Within r²SCAN, Ca₂Pd₅Ge₂ (calcium palladium germanide) in P4/mmm is found to have a per-atom electron population of the occupied Pd(4d) states of 9.4, an EF-referenced center of mass of the occupied Pd 4d partial DOS of -3.02 eV, a per-atom electron population of the occupied Ge(4s) states of 1.4, an EF-referenced center of mass of the occupied Ge 4s partial DOS of -9.26 eV, a per-atom electron population of the occupied Ge(4p) states of 3.1 and an EF-referenced center of mass of the occupied Ge 4p partial DOS of -3.51 eV.

Within r²SCAN, Sr6Ir(CN2)2N3 in P21212 is found to have an avg. Bader charge (Sr) of 1.48 e, an avg. Bader charge (Ir) of -0.32 e, an avg. Bader charge (C) of 1.58 e and an avg. Bader charge (N) of -1.67 e.

Sc₆ZnSb₂ (scandium zinc antimonide) in P6̄2m was studied in r²SCAN, where its formation enthalpy equals -0.7 eV per atom.

the Zr-Mn-Ru compound Zr₃MnRu₄ in P4/mmm was studied in r²SCAN, where its computed VBM–CBM gap equals 0.0 eV.